orthorhombic Mg₃Se₂S (Immm), at 300 K by r2SCAN -> 100 × F_cubic/F_harmonic at classical thermal displacements 19, percentage contribution of four-phonon processes to the scattering of heat-carrying phonons 11, percentage of κ_lat carried by phonon coherences 4
rhombohedral NiTe₆O₁₃ (R3̄), at 600 K by r2SCAN+U -> 100 × F_cubic/F_harmonic at classical thermal displacements 21, percentage contribution of four-phonon processes to the scattering of heat-carrying phonons 15, percentage of κ_lat carried by phonon coherences 54
SbTe (P-3m1), at 300 K by r2SCAN+rVV10 -> 100 × F_cubic/F_harmonic at classical thermal displacements 21, percentage contribution of four-phonon processes to the scattering of heat-carrying phonons 13, percentage of κ_lat carried by phonon coherences 12
Cu2InAlSe4 (I-4), at 300 K by r2SCAN -> 100 × F_cubic/F_harmonic at classical thermal displacements 21, percentage contribution of four-phonon processes to the scattering of heat-carrying phonons 17, percentage of κ_lat carried by phonon coherences 2